Simulation summary

a-Si₃N₄ with 4.3 NH₂/nm² and 4.3 NH/nm², reaction N-H* + SiHCl3 → N-SiCl3* + H2, 1.16 nm² periodic slab model by r2SCAN+rVV10 (remark: its edge-sharing tetrahedra may be unusually reactive; one patch of a glass that a learned potential made; other bonds change too; the slab has a lower form) → product-state length of the newly formed Si–N bond 1.68 angstrom, product-state length of the newly formed H–N bond 1.01 angstrom
bare W(110), reaction Ru(tmm)(CO)3 → C7H5O3Ru* + H* (by C-H scission; Ru(tmm)(CO)3 = tricarbonyl(trimethylenemethane)ruthenium) at a full inhibitor layer of acetic acid (bound by AcOH → C2H3O2* + ½ H2; 7.4 per nm²), 1.48 nm² cell, gas at 10 Pa by transition-state theory on r2SCAN+rVV10 (remark: not checked against measurements; from a constrained structure, not a true saddle; the inhibitors move aside, over an unknown barrier; with estimated vibrations) → log10 of the prefactor of the reaction from the adsorbed state in s⁻¹ at 250 °C 10.3, log10 of the rate constant from the adsorbed state in s⁻¹ at 250 °C -36.4
a-InGaZnO₄, In atom (bonded to 6 O; 2.31 Å from the defect) at an O vacancy (charge +2; the missing O was bonded to 1 In and 2 Ga; nearest metals Ga at 1.9 Å, Ga at 2.2 Å, In at 2.3 Å, Zn at 2.8 Å and Zn at 2.9 Å) by HSE06 on r2SCAN geometries (remark: such values missed their lab check, which had only other elements; a learned potential made the glass) → QCC C_Q for In-115 -198 MHz
amorphous 1:3:2 indium-gallium-zinc oxide, O atom (neighbours Ga at 1.90 Å (which has 5 O), Ga at 1.94 Å (4 O), Zn at 2.18 Å (4 O), In at 2.25 Å (5 O); 1.91 Å from the defect) at an O vacancy (charge +2; the missing O was bonded to 3 Ga; nearest metals Ga at 1.9 Å, Ga at 1.9 Å, Ga at 2.4 Å, Zn at 2.7 Å and Zn at 3.1 Å) by r2SCAN ΔSCF (remark: not checked against measurements; a learned potential made the glass; without the cell's charged background, about 0.2 eV higher per unit of positive charge) → O 1s binding energy relative to the average for oxygen in the defect-free film 0.76 eV
CHCO* dissociation into CH* and CO* on Mo(110) by r2SCAN+rVV10//rev-vdW-DF2 (remark: the same calculation in rev-vdW-DF2 missed its lab check) → activation barrier relative to the adsorbed reactant 0.77 eV
single Hf adatom on free-standing graphene with a divacancy whose reconstruction gives three five-membered and three seven-membered rings by rev-vdW-DF2 on r2SCAN+rVV10 geometries (remark: not checked against measurements; assumes that the spin changes freely) → Eb for penetration through the sheet, from the landing site 3.41 eV
surface reaction CH₃N(C)CH₂CH(CH₂)O_ads → CH₃N(C)CH₂CHCH₂_ads + O_ads on single-crystal Ni(111) by harmonic transition-state theory on rev-vdW-DF2 (remark: this method missed its lab check on barriers) → log10(kf/s⁻¹) at 200 °C 8.8, log10(kf/s⁻¹) at 300 °C 9.6, log10(kf/s⁻¹) at 400 °C 10.1, log10 of the reverse rate coefficient in s⁻¹ per surface site at 300 °C, for unit coverages of the reacting species 2.6
gaseous SnMeF, name: fluoro(methyl)tin by binary-encounter-Bethe (BEB) theory on Hartree-Fock orbitals with an ωB97M-V threshold (remark: not checked against measurements) → 10 eV total electron ionisation (EI) cross-section 0.242 Å², 12 eV total electron ionisation (EI) cross-section 0.698 Å², 15 eV total electron ionisation (EI) cross-section 1.37 Å², 20 eV total electron ionisation (EI) cross-section 3.08 Å², 30 eV total electron ionisation (EI) cross-section 5.44 Å², 50 eV total electron ionisation (EI) cross-section 7.28 Å²